{"formula": "fcc Ag Σ9 (221)[1-10] symmetrical tilt grain boundary with S impurity", "case": "one Ag atom replaced by solute per 0.76 nm² of GB, 2.5 Å from the boundary plane", "xc": "r²SCAN", "remark": "this method missed its lab check", "segregation energy from a substitutional site in bulk Ag (negative if bound) [eV]": -0.20}